Calculations on the reaction O-H* + Ru(EtCp)(dmpd) → O-Ru(EtCp)* + Hdmpd (Ru(EtCp)(dmpd) = (2,4-dimethylpentadienyl)(ethylcyclopentadienyl)ruthenium) on OH/NH-covered β-Si3N4(0001), with 6.0 OH nm⁻² and 6.0 NH nm⁻² (A = 1.50 nm², P = 10 Pa) with transition-state theory on optB88-vdW//r2SCAN+rVV10 (remark: r2SCAN+rVV10 missed its lab check on sticking probabilities; the slab has a lower form) yield a log10 of the net turnover frequency in s⁻¹ at 150 °C, neglecting competing reactions of -5.5, a log10 of the net turnover frequency in s⁻¹ at 250 °C, neglecting competing reactions of -3.3, a log10 of the net turnover frequency in s⁻¹ at 350 °C, neglecting competing reactions of -1.9 and a log10 of the net turnover frequency in s⁻¹ at 450 °C, neglecting competing reactions of -1.2.
Calculations on the reaction OH* + aniline → NHPh* + H2O on α-cristobalite SiO2(101) with 4.9 single silanols per nm² (1.63 nm² cell, gas at 10 Pa) with transition-state theory on optB88-vdW//r2SCAN+rVV10 (remark: r2SCAN+rVV10 missed its lab check on sticking probabilities) yield a log10 of the net turnover frequency in s⁻¹ at 150 °C, neglecting competing reactions of -10.6, a log10 of the net turnover frequency in s⁻¹ at 250 °C, neglecting competing reactions of -8.9, a log10 of the net turnover frequency in s⁻¹ at 350 °C, neglecting competing reactions of -7.7 and a log10 of the net turnover frequency in s⁻¹ at 450 °C, neglecting competing reactions of -6.8.
Calculations on the reaction RuCp2 → C10H9Ru* + H* (by C-H scission, on the surface's metal atoms; RuCp2 = bis(cyclopentadienyl)ruthenium) at a full inhibitor layer of 3-hexyne (bound by hexyne → C6H9* + ½ H2; 2.8 per nm²), less one molecule per cell, on bare TiN(100) (1.78 nm² cell, gas at 10 Pa) with transition-state theory on r2SCAN+rVV10 (remark: not checked against measurements; assumes that the H is carried off; with estimated vibrations) yield a log10 of the net turnover frequency in s⁻¹ at 150 °C, neglecting competing reactions of -8.0, a log10 of the net turnover frequency in s⁻¹ at 250 °C, neglecting competing reactions of -6.4 and a log10 of the net turnover frequency in s⁻¹ at 350 °C, neglecting competing reactions of -5.3.
Calculations on the reaction [CH3S]* + Hf(NMe2)4 → NMe2* + [CH3S]Hf(NMe2)3 (Hf(NMe2)4 = tetrakis(dimethylamido)hafnium) at a full inhibitor layer of methanethiol (bound by MeSH + OH* → CH3S* + H2O; 3.3 per nm²) on amorphous HfO2 with 6.7 OH/nm² (A = 1.19 nm², P = 10 Pa) with transition-state theory on optB88-vdW//r2SCAN+rVV10 (remark: not checked against measurements; from a constrained structure, not a true saddle; one patch of a glass that a learned potential made; the products lie above the transition state; the separated products may be too high; with estimated vibrations) yield a log10 of the net turnover frequency in s⁻¹ at 150 °C, neglecting competing reactions of -3.5, a log10 of the net turnover frequency in s⁻¹ at 250 °C, neglecting competing reactions of -4.3 and a log10 of the net turnover frequency in s⁻¹ at 350 °C, neglecting competing reactions of -4.8.